Calculated properties

Compound	Space group	Theory	Remark	ΔE relative to the WC-type structure [meV atom⁻¹]
WP (tungsten phosphide)	P63/mmc, hexagonal	PET-OMat-S (machine-learned potential)	-	698.2
MoP (molybdenum phosphide)	Fm-3m, cubic	MACE-MPA-0 (machine-learned potential)	-	685.8
zinc-blende NbN	F-43m	DFT (PBEsol)	doubtful: it includes the strain energy of another functional's geometry	496.1